When interstitial C at the coincidence interface of Si-terminated CoSi2(111) with β-Si3N4(0001) (interfacial solute density of one atom per 0.49 nm², 4:1 surface cells in coincidence at 0°, Si3N4 side strained by -1.2% and -1.2%) is calculated with RPBE (remark: the same calculation in r2SCAN missed its lab check; an idealized interface, with no sites tried inside the Si3N4; the fracture surfaces are metastable; includes a transfer of charge that parted faces wouldn't have), the ΔW_sep per solute atom (Rice-Wang), solute on the Si3N4 fracture surface, negative for embrittlement is -0.50 eV.